DFT results

[DFT (PBEsol)] Ti₃CN₂ in No. 12, Immm atomic arrangement: calculated bandgap = 0.0 eV
[PBE+D3(BJ)] InSbSe₃ in No. 160, at the lattice parameters of BiSbSe₃: lowest zone-center optical phonon frequency (negative if imaginary) = 40.13 1/cm
[DFT (PBE)] GeBiSbSe4, sheet (remark: doubtful): work function = 5.7 eV
[r2SCAN meta-GGA] Sr2RuTaO6 in P4/mmm, +1.6% biaxial strain in the (001) plane: a = 4.068 Å, unit-cell parameter c = 7.928 Å, theoretical density = 7.002 g/cm^3, mean nearest-neighbor separation = 2.134 Å, shortest Sr–neighbor distance in the first coordination shell = 2.689 Å, longest Sr–X distance (X = first-shell neighbor) = 3.000 Å